Computed values

Within r2SCAN+D3(BJ), GaAgMgBa (space group #160) (at a pressure of 6 GPa) is found to have a DOS within ~0.2 eV of EF of 0.535 states/eV per atom and a ⟨vF⟩ of 3.685 10⁵ m/s. Ta4N5 (space group I4/m) (-1% biaxial strain in the (100) plane) was studied in r²SCAN, where its c-axis lattice parameter equals 4.229 Å, its crystallographic density Dx equals 13.24 g/cm³, its average nearest-neighbour interatomic distance equals 2.092 Å, its minimum distance from Ta to its nearest neighbors equals 2.061 Å, its longest Ta–neighbour distance in the first coordination sphere equals 2.215 Å and its perpendicular strain ε⊥ along the (100) normal equals 0.578 %. When unstrained Ta4N5 (tetragonal, I4/m) is measured, a = 6.84, c = 4.241 Å. Within r²SCAN, WTi2Si3 (space group Amm2) is found to have a DOS within ~0.2 eV of EF of 0.416 states/eV per atom. In2Ga2GeO8 (space group C2/m) (-3% biaxial strain in the (001) plane, other dimensions held) was studied in r²SCAN, where its CBM effective mass equals 0.28 mₑ. Within HSE06+D3, Kr (space group #225) (at a pressure of 4.5 GPa) (remark: doubtful) is found to have a direction-averaged hole mass mh (harmonic mean) of 1.126 mₑ. Within MACE-MPA-0 (machine-learned potential), Fe2V3 (space group #12) is found to have an E_f of -0.10 eV atom⁻¹. Ni2YO6 (space group #162) was studied in TPSS, where its DOS within ~0.2 eV of EF equals 0.617 states/eV per atom, its spin polarization P close to the Fermi level equals -67.40 % and its largest atomic spin magnetic moment equals 0.109 Bohr magnetons. Within r²SCAN, Co3Ta (space group #139) is found to have a DOS within ~0.2 eV of EF of 0.903 states/eV per atom, a ⟨vF⟩ of 3.003 10⁵ m/s, a spin polarization P close to the Fermi level of -65.25 % and a largest atomic spin magnetic moment of 1.265 Bohr magnetons. NbSn2TiTe8 (space group #156) was studied in r²SCAN, where its calculated energy gap equals 0.00 eV. Pt5ScAs (space group #123) was studied in MACE-MPA-0 (machine-learned potential), where its GH equals 64.93 GPa, its E_VRH equals 175.0 GPa, its C11 equals 259.2 GPa, its C12 equals 167.7 GPa, its C13 equals 149.4 GPa and its C33 equals 274.2 GPa. FeSn5 (space group I4/mcm) was studied in PBEsol, where its DOS within ~0.4 eV of EF equals 0.559 states/eV per atom, its spin polarization P close to the Fermi level equals -9.50 %, its GH equals 16.39 GPa, its E_VRH equals 45.30 GPa, its C11 equals 91.34 GPa and its C12 equals 39.03 GPa. GaHf6Si (space group #187) was studied in PBEsol, where its average volume per atom equals 19.2 Å^3/atom. Within PBEsol+DMFT, NbS (space group #187) is found to have a long-time d-shell moment in the paramagnet (maximum over sites) of 0.153 Bohr magnetons, a maximum equal-time d-shell moment of 1.718 Bohr magnetons and a m*/m_band of 1.118. Within HSE06, LiCdInTe2Se (space group Cm) is found to have an average volume per atom of 31.5 Å^3/atom. Within HISS, FeCo2Pt5 (space group Cmmm) is found to have a calculated energy gap of 0.00 eV. Within HSE06+D3, CdI2-type SiS2 (space group P-3m1) (+6.75% shear strain between [0001] and [1-100]) is found to have an average nearest-neighbour interatomic distance of 2.286 Å, a minimum distance from S to its nearest neighbors of 2.286 Å and a longest S–neighbour distance in the first coordination sphere of 2.291 Å.